formula; symmetry; case; observed; functional; remark; result
Hf2WTe2; I4/mmm; -; -; optB88-vdW; -; ΔEf -0.4 eV atom⁻¹
orthorhombic MoO3; -; -; density = 4.71 g/cm³ (orthorhombic), cohesive energy = 2136 kJ/mol, or 5.535 eV per atom (orthorhombic, atomization energy at 0 K); r2SCAN+rVV10; -; "mass per unit volume 4.83 g/cm³; formation energy with respect to competing phases 24 meV per atom; cohesive energy (E_coh) 5.71 eV atom⁻¹"
P4Ru; C2/c; temperature: 600, bands: hse06, carriers: holes, doping: 19; -; derived from AMSET without the carriers' screening of phonons (r2SCAN's bands fitted to HSE06's, with spin-orbit coupling), and from the phonons' Boltzmann equation (r2SCAN); -; p-type zT_max at 600 K with κ_lat extrapolated from 300 K 0.3
Ti4PdB6; P-6m2; -; -; phonons alone in r2SCAN, at 300 K; -; r2SCAN electron mean free path at 300 K 4.0 nm
Cs2HfLi2O4; P42/mcm; -; -; HSE06; -; cell volume per atom 19 Å³/atom
AlMnO5Tl; Pbam; -; -; r2SCAN+U; -; "largest site-resolved magnetic moment 2.58 μB; magnetization 0.00 T; energy by which FM order is favored over the best competing order -9 meV per magnetic atom"
Fe3Ge4Sb3; Im-3m; -; -; r2SCAN; -; bulk elastic modulus 66 GPa
MoO6Sc3; R-3; (0001)-oriented surface; -; r2SCAN+U; may be polar; surface energy 1.6 J m-2